Relaxed structures from a DFT study of an ordered monolayer of the aminosilane C14H16F17NSi (O-H* + R-SiMe2(NMe2) → O-SiMe2R* + HNMe2, R = 1H,1H,2H,2H-perfluorodecyl) on α-quartz SiO2(10-10) with 7.6 vicinal silanols per nm²; 2.55 molecules per nm², 2 per cell

They can include metastable forms, forms that only their symmetry keeps from distorting, and reference structures, such as a clean host or a free molecule. Many lattices were held, and may come from another functional. Learned potentials proposed many of the starting structures, and made any amorphous part.

A slab (24 C, 34 F, 30 H, 42 O and 20 Si atoms), relaxed in rev-vdW-DF2 with the first 30 atoms held:
150
Lattice="-5.9227 9.4128 0 -6.8601 -2.3532 0 0 0 48" pbc="T T F"
O -4.59 -0.913 1
O -8.851 1.44 1
O -6.252 6.147 1
H -5.534 -0.726 1.058
H -1.615 0.821 1.15
H -5.876 3.174 1.15
H -2.935 3.98 1.058
H -10.137 5.527 1.15
H -7.196 6.333 1.058
O -0.967 1.363 1.607
O -5.228 3.716 1.607
O -9.489 6.069 1.607
Si -8.277 0.477 2.166
Si -5.678 5.183 2.166
Si -9.939 7.536 2.166
O -6.882 1.069 2.729
O -4.283 5.776 2.729
O -8.544 8.129 2.729
O -2.525 2.757 3.334
O -6.786 5.111 3.334
O -11.047 7.464 3.334
O -4.532 1.14 3.897
O -8.793 3.493 3.897
O -6.193 8.199 3.897
Si -6.116 1.331 4.123
Si -10.377 3.684 4.123
Si -7.778 8.39 4.123
Si -3.119 1.723 4.425
Si -7.38 4.076 4.425
Si -11.641 6.429 4.425
O -2.095 0.493 4.655
O -6.361 2.843 4.66
O -10.618 5.197 4.665
O -4.113 4.985 5.201
O -6.627 0.31 5.294
O -8.334 7.359 5.251
O -3.314 2.51 5.832
O -7.617 4.855 5.833
O -11.86 7.203 5.833
Si -3.701 3.984 6.403
Si -6.36 -0.778 6.477
Si -7.979 6.321 6.45
O -9.271 2.257 7.184
O -7.727 -0.947 7.342
O -5.025 3.837 7.336
O -6.683 6.827 7.292
O -9.277 6.228 7.421
O -5.159 -0.342 7.481
O -2.701 -0.216 8.389
O -11.165 4.62 8.373
O -6.928 2.311 8.475
Si -8.527 2.608 8.588
Si -5.439 2.962 8.643
Si -5.888 7.24 8.639
Si -4.25 0.157 8.72
Si -1.282 0.557 8.675
Si -9.753 5.369 8.719
O -4.36 1.774 8.863
O -8.669 4.178 8.989
O -6.084 8.82 8.98
O -9.153 1.66 9.782
H -1.724 2.41 9.923
H -5.657 4.809 9.896
O -6.374 6.327 9.914
O -1.342 1.494 9.99
O -5.216 3.914 9.957
H -3.268 4.063 9.952
O -9.827 6.262 10.073
H -10.209 7.175 10.079
O -4.695 -0.496 10.164
H -6.695 1.893 10.975
H -8.124 4.656 11.53
H -8.324 8.043 11.467
Si -6.442 6.48 11.618
Si -5.011 0.192 11.705
H -7.5 0.507 11.746
H -6.804 8.937 11.722
C -6.605 1.138 11.765
H -3.794 2.357 11.756
H -4.166 5.546 11.828
H -10.962 4.974 11.907
C -7.371 8.04 12.018
H -2.647 1.026 12.065
C -3.669 1.379 12.248
H -6.568 4.113 12.174
C -7.315 4.924 12.228
C -4.678 6.441 12.219
H -11.325 7.231 12.356
H -6.596 1.683 12.721
C -5.136 -1.265 12.909
H -7.588 8.111 13.096
H -3.792 1.544 13.335
F -8.822 2.853 13.289
H -4.645 6.377 13.317
H -10.072 7.965 13.371
H -7.199 -0.946 13.564
C -7.877 5.021 13.657
H -8.809 5.609 13.671
C -6.192 -1.008 14.003
C -8.164 3.639 14.219
H -7.175 5.5 14.362
F -12.136 6.06 14.417
H -6.016 -0.061 14.544
F -6.968 2.997 14.515
C -6.19 -2.112 15.041
F -3.86 4.348 15.028
F -1.689 0.466 15.307
F -10.061 4.492 15.378
C -9.027 3.605 15.518
F -8.725 1.226 15.629
F -10.954 7.352 15.788
C -9.65 2.205 15.857
C -0.54 0.243 16.03
F -7.207 7.39 15.959
F -8.251 4.014 16.568
C -6.651 8.311 16.816
F -7.247 -1.082 16.918
F -3.97 2.199 16.881
F -5.54 3.762 17.046
F -5.432 7.856 17.216
C -3.281 4.437 17.344
C -4.356 3.321 17.56
F -3.826 5.629 17.725
F -9.102 6.608 17.726
F -2.736 -0.23 17.767
F -9.067 1.807 18.138
C -7.579 8.407 18.075
F -6.163 1.307 18.39
F -7.077 6.102 18.488
C -8.099 7.004 18.561
C -4.568 2.944 19.074
F -6.879 8.995 19.089
F -6.92 3.225 19.24
C -5.954 2.271 19.339
F -3.573 2.095 19.461
F -10.839 6.123 19.733
F -4.494 4.079 19.833
F -9.143 4.685 19.807
C -8.646 7.014 20.033
C -9.645 5.843 20.328
F -9.297 8.193 20.257
C -6.125 1.599 20.739
F -5.336 0.514 20.867
F -7.415 1.212 20.872
F -7.589 6.927 20.892
F -5.831 2.478 21.724
C -9.928 5.589 21.843
F -10.936 4.694 21.95
F -8.84 5.088 22.465
F -10.298 6.737 22.455

A slab (24 C, 34 F, 30 H, 42 O and 20 Si atoms), relaxed in rev-vdW-DF2 with the first 30 atoms held:
150
Lattice="12.7828 -7.0596 0 2.5992 4.7064 0 0 0 48" pbc="T T F"
O 10.792 -3.266 1
O 6.531 -0.913 1
O 2.27 1.44 1
H 9.848 -3.079 1.058
H 13.767 -1.532 1.15
H 5.587 -0.726 1.058
H 9.506 0.821 1.15
H 1.326 1.627 1.058
H 5.245 3.174 1.15
O 11.816 -5.697 1.607
O 7.555 -3.343 1.607
O 3.294 -0.99 1.607
Si 11.366 -4.23 2.166
Si 7.105 -1.877 2.166
Si 2.844 0.477 2.166
O 12.761 -3.637 2.729
O 8.5 -1.284 2.729
O 4.239 1.069 2.729
O 10.258 -4.302 3.334
O 5.997 -1.949 3.334
O 1.736 0.404 3.334
O 10.85 -1.213 3.897
O 6.589 1.14 3.897
O 2.328 3.493 3.897
Si 13.527 -3.376 4.123
Si 9.266 -1.023 4.123
Si 5.005 1.331 4.123
Si 9.664 -5.337 4.425
Si 5.403 -2.984 4.425
Si 1.142 -0.631 4.425
O 13.282 -1.865 4.666
O 9.026 0.494 4.658
O 4.762 2.841 4.668
O 12.971 -4.426 5.226
O 4.407 0.284 5.22
O 8.746 -2.05 5.278
O 9.46 -4.554 5.837
O 5.145 -2.218 5.832
O 0.953 0.148 5.838
Si 13.423 -5.424 6.422
Si 4.842 -0.728 6.411
Si 9.121 -3.091 6.473
O 6.228 -0.183 7.066
O 1.992 2.206 7.139
O 10.428 -2.593 7.315
O 12.154 -5.507 7.434
O 7.822 -3.214 7.446
O 3.637 -0.786 7.509
O 12.836 -2.415 8.405
O 8.57 -0.224 8.351
Si 6.994 0.134 8.458
O 4.327 2.266 8.491
Si 2.718 2.544 8.563
Si 11.695 -6.444 8.685
Si 11.243 -2.162 8.652
Si 9.959 0.579 8.719
Si 5.798 2.931 8.731
O 6.882 1.715 8.795
O 2.592 4.135 8.89
O 11.08 -0.576 8.987
O 6.348 -0.748 9.698
O 2.096 1.663 9.781
H 5.38 -0.678 9.878
O 11.793 -5.544 10.049
H 11.373 -4.644 9.983
O 10.741 -3.028 9.95
H 6.9 -2.315 9.988
H 1.135 1.682 9.981
O 7.24 -3.246 10.073
O 3.402 -0.967 10.132
H 3.941 1.62 11.199
H 5.585 0.946 11.414
H 9.196 -4.831 11.503
H 9.718 -0.39 11.526
Si 10.563 -2.803 11.638
Si 3.066 -1.352 11.749
H 12.7 -3.863 11.841
H 8.45 -1.624 11.779
C 4.862 1.684 11.794
H 5.218 -2.426 11.939
H 12.996 -2.125 11.859
C 9.484 -1.335 12.029
H 0.956 -0.147 12
C 9.734 -4.322 12.311
C 12.343 -2.908 12.27
H 5.403 -0.738 12.411
H 2.303 0.958 12.353
C 4.759 -1.617 12.539
C 1.945 -0.068 12.482
H 10.471 -5.017 12.738
H 4.615 1.419 12.836
H 9.003 -4.063 13.089
H 9.514 -1.151 13.118
F 1.819 3.079 13.341
F 6.9 -3.03 13.587
H 1.801 -0.252 13.557
C 12.464 -3.003 13.799
C 4.777 -2.041 14.016
H 11.896 -3.868 14.177
C 13.919 -3.157 14.22
F 14.551 -1.926 14.176
H 6.858 1.706 14.175
H 12.079 -2.105 14.312
F 6.857 -0.966 14.417
C 6.22 -2.196 14.461
H 4.306 -1.291 14.676
F 3.24 1.891 15.199
F 8.15 -4.401 15.5
C 14.135 -3.765 15.643
F 13.385 -4.907 15.723
F 8.778 -2.28 15.732
F 3.633 3.999 15.792
C 6.441 -2.786 15.886
F 8.232 0.825 16.027
C 2.829 2.917 16.013
C 7.914 -3.236 16.185
F 13.671 -2.873 16.575
F 6.067 -1.849 16.813
F 10.494 -3.877 17.072
F 5.401 2.409 17.077
F 4.328 0.465 17.185
F 11.833 -0.943 17.548
C 3.043 2.454 17.5
C 8.226 -3.497 17.704
C 4.414 1.718 17.724
C 9.522 -4.363 17.904
F 2.044 1.597 17.854
F 8.385 -2.296 18.331
F 9.771 0.551 18.268
F 2.998 3.551 18.311
F 6.886 0.612 18.541
F 12.118 -5.359 18.591
C 4.813 1.58 19.237
C 10.083 -4.377 19.369
F 5.336 -0.741 19.382
F 13.221 -1.991 19.541
C 5.91 0.49 19.488
C 11.194 -5.463 19.59
F 10.607 -3.151 19.655
F 5.277 2.786 19.676
F 3.703 1.248 19.96
F 9.051 -4.629 20.228
C 6.601 0.56 20.888
C 11.962 -5.374 20.95
F 12.729 -4.267 21.014
F 7.377 -0.537 21.04
F 7.381 1.655 20.997
F 12.766 -6.458 21.055
F 5.671 0.578 21.871
F 11.096 -5.371 21.989

A slab (24 C, 34 F, 30 H, 42 O and 20 Si atoms), relaxed in rev-vdW-DF2 with the first 30 atoms held:
150
Lattice="-5.9227 9.4128 0 -6.8601 -2.3532 0 0 0 48" pbc="T T F"
O -4.59 -0.913 1
O -8.851 1.44 1
O -6.252 6.147 1
H -5.534 -0.726 1.058
H -1.615 0.821 1.15
H -5.876 3.174 1.15
H -2.935 3.98 1.058
H -10.137 5.527 1.15
H -7.196 6.333 1.058
O -0.967 1.363 1.607
O -5.228 3.716 1.607
O -9.489 6.069 1.607
Si -8.277 0.477 2.166
Si -5.678 5.183 2.166
Si -9.939 7.536 2.166
O -6.882 1.069 2.729
O -4.283 5.776 2.729
O -8.544 8.129 2.729
O -2.525 2.757 3.334
O -6.786 5.111 3.334
O -11.047 7.464 3.334
O -4.532 1.14 3.897
O -8.793 3.493 3.897
O -6.193 8.199 3.897
Si -6.116 1.331 4.123
Si -10.377 3.684 4.123
Si -7.778 8.39 4.123
Si -3.119 1.723 4.425
Si -7.38 4.076 4.425
Si -11.641 6.429 4.425
O -2.095 0.493 4.656
O -6.362 2.843 4.659
O -10.619 5.196 4.665
O -4.108 4.986 5.205
O -8.344 7.355 5.242
O -6.619 0.312 5.299
O -3.316 2.509 5.832
O -7.618 4.854 5.834
O -11.854 7.204 5.834
Si -3.701 3.982 6.406
Si -7.968 6.326 6.441
Si -6.348 -0.776 6.481
O -9.272 2.245 7.196
O -6.654 6.85 7.241
O -7.717 -0.938 7.344
O -5.026 3.836 7.339
O -9.247 6.24 7.437
O -5.142 -0.346 7.485
O -11.146 4.618 8.349
O -2.684 -0.205 8.415
O -6.922 2.295 8.476
Si -8.52 2.6 8.594
Si -5.438 2.956 8.643
Si -5.869 7.244 8.6
Si -4.239 0.159 8.727
Si -1.258 0.564 8.681
Si -9.738 5.365 8.718
O -4.35 1.776 8.865
O -8.658 4.171 8.991
O -6.059 8.822 8.958
O -9.134 1.654 9.797
H -1.682 2.413 9.936
H -5.661 4.802 9.88
O -6.384 6.322 9.856
O -1.288 1.502 9.997
O -5.233 3.904 9.962
H -3.246 4.054 9.971
O -9.839 6.253 10.074
H -10.217 7.167 10.076
O -4.696 -0.489 10.17
H -6.63 1.909 11.082
H -8.175 8.182 11.373
H -7.384 4.169 11.562
Si -6.441 6.473 11.559
Si -4.973 0.159 11.734
H -6.612 8.965 11.716
H -7.471 0.523 11.814
H -3.788 2.337 11.809
H -10.899 4.737 11.795
C -6.56 1.131 11.854
H -4.266 5.321 11.864
H -2.605 1.018 12.012
C -7.247 8.1 11.96
H -8.562 5.384 12.052
C -7.515 5.066 12.187
C -4.695 6.289 12.17
C -3.622 1.345 12.259
H -11.232 7.166 12.337
H -6.545 1.655 12.826
C -5.062 -1.332 12.903
H -7.511 8.151 13.029
H -4.664 6.324 13.267
H -3.688 1.467 13.357
F -8.834 2.952 13.428
H -9.996 7.907 13.362
H -7.125 -1.024 13.539
C -7.249 4.712 13.664
H -6.364 4.062 13.77
C -6.124 -1.096 13.991
C -8.459 4.008 14.239
F -9.519 4.903 14.278
H -7.071 5.601 14.292
F -5.273 8.321 14.439
H -5.952 -0.155 14.541
C -12.084 7.218 15.035
F -1.662 0.392 15.184
F -3.62 4.785 15.422
F -7.514 2.325 15.637
C -8.32 3.439 15.682
F -10.945 7.25 15.81
C -0.544 0.254 15.977
F -7.089 7.37 16.167
C -9.691 3.058 16.351
F -7.707 4.376 16.466
F -7.272 -0.967 16.735
F -10.307 4.21 16.745
C -6.706 8.449 16.927
F -2.47 3.199 17.162
F -2.984 -0.172 17.423
C -9.581 2.116 17.597
F -5.112 4.435 17.632
F -5.537 8.155 17.555
F -9.072 6.65 17.886
C -7.814 8.678 18.016
F -8.54 2.531 18.376
C -4.031 4.452 18.468
F -4.463 2.114 18.684
C -8.263 7.351 18.732
F -1.406 0.127 18.959
F -7.155 6.603 19.01
F -4.071 5.589 19.22
C -4.136 3.213 19.426
F -10.96 6.195 19.817
F -4.02 -0.804 19.867
F -2.919 3.004 20.011
F -6.345 3.922 20.018
C -9.047 7.597 20.068
F -9.055 5.228 20.431
F -6.302 1.243 20.457
C -5.208 3.387 20.556
C -9.836 6.34 20.572
F -8.162 7.975 21.036
C -5.611 2.061 21.28
F -4.72 4.24 21.501
F -4.509 1.415 21.726
C -10.287 6.415 22.066
F -6.395 2.366 22.338
F -11.133 5.389 22.315
F -10.933 7.58 22.306
F -9.233 6.314 22.903
